[DFT (r2SCAN)] orthorhombic Ba2 Bi1 O9 Sc1 Sn2 (Cmmm): density = 7.257 g/cc, mean nearest-neighbour distance = 2.191 Å, a = 5.822 Å, b = 17.37 Å, c-axis lattice parameter = 4.117 Å, average Sn-site bond length (6 nearest neighbors) = 2.049 Å
[EV93] tetragonal BiAsO4 (bismuth arsenate) (I4_1/amd): effective mass of electrons = 1.35 mₑ